MgBeC2N4 (space group C222) by LDA (remark: doubtful: it includes the strain energy of another functional's geometry) → ΔH_mix relative to BeCN₂ (I-4m2) and MgCN₂ (I-4m2) -3.823 meV/atom